Calculated properties

According to vdW-DF-C09, AlCaPt (10-10) (P-62m) (5.9 Å thick) (remark: doubtful) has a N(E) within ~0.2 eV of EF of 0.314 states/eV per atom.
According to r²SCAN+D3(BJ), Ca2Cu9Sr (100) (C2/m) (4.2 Å thick) (remark: doubtful: the k-mesh, or the interpolation on it, may be too coarse) has a N(E) within ~0.2 eV of EF of 0.327 states/eV per atom.
According to r2SCAN meta-GGA, Ag2InZr (110) (P4mm) (6.8 Å thick) has a N(E) within ~0.2 eV of EF of 0.613 states/eV per atom.
At the r²SCAN+rVV10 level, CuGaSn (10-11) (R-3m) (11.0 Å thick) shows a N(E) within ~0.2 eV of EF of 0.311 states/eV per atom.
According to DFT (PBEsol), the (10-10) surface of HfNi3Zn2 (P-3m1) (7.2 Å film) has a N(E) within ~0.2 eV of EF of 0.661 states/eV per atom.
According to optB88-vdW, CuPt3Y2 (10-10) (P63/mmc) (4.7 Å thick) has a N(E) within ~0.2 eV of EF of 0.704 states/eV per atom.
At the HSEsol level, NiAlGe (F-43m) shows a N(E) within ~0.2 eV of EF of 0.270 states/eV per atom and a mean Fermi velocity ⟨vF⟩ of 11.20 10⁵ m/s.
According to r2SCAN meta-GGA, HfN2Zr (P-6m2) has a N(E) within ~0.2 eV of EF of 0.257 states/eV per atom.
At the r2SCAN meta-GGA level, In5N2P2Sb (100) (I-4m2) (5.9 Å thick) shows a N(E) within ~0.2 eV of EF of 0.117 states/eV per atom.
According to rev-vdW-DF2, HfSe4Ti (C2/m) has a N(E) within ~0.2 eV of EF of 0.214 states/eV per atom.
At the mBEEF level, CaZn (Pm-3m) shows a N(E) within ~0.2 eV of EF of 0.646 states/eV per atom and a mean Fermi velocity ⟨vF⟩ of 6.772 10⁵ m/s.
According to mBEEF, TiIr4Al5 (P4/mmm) has a N(E) within ~0.2 eV of EF of 0.261 states/eV per atom.